With GGA-PBEsol, we obtain for S diffusion along the Σ13 (431)[-111] symmetric tilt grain boundary in fcc Cu (remark: the same calculation in r2SCAN missed its lab check; may depend on the cell's width) an E_m(S_i) along [-111], interstitial or interstitialcy of 1.04 eV and an E_m(S_i) along [2-57], interstitial or interstitialcy of 1.21 eV.